First-principles data

corundum (Al2O3), complex of C incorporated on the Al sublattice and La incorporated on the Al sublattice, charge +2, spin 1/2, about C1 symmetry, nucleus: O with 3 Al at 1.79 to 1.98 Å, 2.08 Å from the atom with the most spin by PBEsol on HSE06 geometries => isotropic hyperfine parameter a for ¹⁷O -62.0 MHz, A_dip(¹⁷O) (A∥ = A_iso + 2A_dip) -51.6 MHz, net spin within the atom's Voronoi cell 0.322 electrons
w-AlN, Pd incorporated on the Al sublattice, -3 charge state, 1 × 10²⁰ defects per cm³, excluding scattering by free carriers, isotropic average by HSE06 (partly with r²SCAN force constants) + T-matrix and Boltzmann transport (remark: the same calculation in r2SCAN missed its lab check on dopants that give free carriers; the defect's scattering is probably a little low; from a small supercell, whose images affect the defect strongly; rough, as an atom is too loosely held to be harmonic) => lattice thermal conductivity κL at 200 K 120 W/(m K), lattice thermal conductivity κL at 400 K 84.4 W/(m K), lattice thermal conductivity κL at 600 K 65.3 W/(m K)
zinc blende InP (space group F-43m, #216), complex of Mg incorporated on the In sublattice and a P vacancy, charge +1, spin 1/2, about C3v symmetry, nucleus: In with 4 P at 2.55 to 2.59 Å, 4.02 Å from the atom with the most spin, mean of 6 alike by r²SCAN on HSE06 geometries (remark: this charge is never the stable one) => net spin within the atom's Voronoi cell 0.006 electrons
amorphous InZnO_x (In/Zn = 5/1), In atom (neighbours O at 2.06, 2.10, 2.12, 2.14 and 2.32 Å; nearest metal In at 3.16 Å; 2.47 Å from the defect) at an O vacancy (charge +2; the missing O was bonded to 3 In; nearest metals In at 2.3 Å, In at 2.5 Å, In at 2.8 Å, In at 3.2 Å and In at 3.2 Å) by LAK on r²SCAN geometries (remark: such values missed their lab check, which had only other elements; a learned potential made the glass) => ¹¹⁵In C_Q 163 MHz, asymmetry parameter of the nuclear quadrupole interaction 0.70
hafnon (HfSiO4), Y incorporated on the Hf sublattice, charge 0, spin 1/2, about C1 symmetry, nucleus: Si with 4 O at 1.61 to 1.66 Å, 2.91 Å from the atom with the most spin by HSE06 (remark: the defect's images may have set the spin's place; the isotropic part lacks core polarization) => isotropic HFCC of ²⁹Si 12.8 MHz, anisotropic HF interaction constant b for ²⁹Si (defined by A∥ = a + 2b) -0.55 MHz
the reaction CH3CH2I* → CH3CHI* + H* on Mo(110) precovered with 1.7 PhEt per nm², 1.75 nm² cell, PhEt: ethylbenzene by RPBE//rev-vdW-DF2 (remark: the barrier may be far too high, as the path may not begin at the reactant's lowest pose; the layer rearranges into a higher form than its reference, and a lower one may exist; the search may have missed a lower arrangement of the layer; the path may rise further; only an estimate, as no saddle converged; further bonds break past the saddle; the top lies below the separated reactants or products) => reaction barrier measured from the adsorbed reactant 0.90 eV
a-InGaZnO4 surface at a coverage of 6.9 OH/nm², gain peak (mostly the antisymmetric C-H stretch of CH3 bonded to Sn) in the infrared difference spectrum (after less before, reacting groups only, field normal to the surface, 20 cm-1 line width) of the step O-SnMe3* + H2O → O-SnMe2(OH)* + CH4 (earlier: SnMe4 binds at O-H and loses Me as CH4), computational cell 1.2 nm² in area by r²SCAN+rVV10 (remark: such values missed their lab check in r2SCAN+rVV10; one small patch, and a learned potential made the glass; the product may have lower forms) => harmonic wavenumber 3145 cm^-1
the aqueous cleavage of the Mo-N bond of MoO2(OH)-NHMoO2OH (a cluster model of the oxidised surface of a nitride of Mo) by HF with H3O⁺, 3 further explicit waters, etchant at 1 mol/L, its parts already together, a path on which the metal first binds the new group by ωB97M-V/SMD//B3LYP-D4 (remark: this method missed its lab check; the metal has fewer neighbors than in many solids, so may react far more easily than its film; the metal may hold too few waters; ωB97M-V's barriers on metals are below measured ones; forms with a further bridge, which can be much lower, were left out) => gas-phase electronic contribution to the activation free energy at 25 °C 1.5 kJ/mol, continuum solvation contribution to ΔG‡ at 25 °C 38.1 kJ/mol, zero-point vibrational energy (ZPVE) contribution to the Gibbs energy of activation at 25 °C -5.1 kJ/mol, thermal enthalpy part of the Gibbs energy barrier at 25 °C -1.8 kJ/mol, -TΔS term in the Gibbs free energy barrier at 25 °C 2.8 kJ/mol
diffusion of the pair of substitutional S and a vacancy on Si sites along the (211) twin boundary in C11b MoSi2 by PBEsol (remark: not checked against measurements) => activation energy for migration along [1-20] 1.51 eV, activation energy for migration along [21-5] 1.70 eV, excess migration barrier over bulk for the easiest direction 0.39 eV
Mg-Sn co-doped h-BN-like GaN (12.5% Mg, 12.5% Sn of cation sites), constrained to be planar, zero stress, one Ga36Mg6Sn6N48 special quasirandom structure (SQS) by r²SCAN+rVV10 => effective coordination number of N 3.7, mean bond length at N sites 1.986 angstrom
CF3(a) → CF2(a) + F(a) on the Ir(100) facet by rev-vdW-DF2 => F-C bond length in the transition state (breaking bond) 1.82 angstrom, absolute value of the transition-state imaginary frequency, frozen slab 276 cm^-1, net charge on the adsorbate at the saddle point (Bader partitioning) -0.46 e, ΔE_ZPE‡ for the forward reaction -0.04 eV
ScAl7N8 (space group Cm, #8), Pb incorporated on the Sc sublattice, atomically ordered alloy by r2SCAN => nearest-neighbour Pb–N distance, charge state +1 2.10 angstrom, distance of the Pb atom from the lattice site, charge +1 0.05 angstrom, nearest-neighbour Pb–N distance, charge state 0 2.18 angstrom, distance of the Pb atom from the lattice site, charge 0 0.10 angstrom, nearest-neighbour Pb–N distance, charge state -1 2.22 angstrom, distance of the Pb atom from the lattice site, charge -1 0.19 angstrom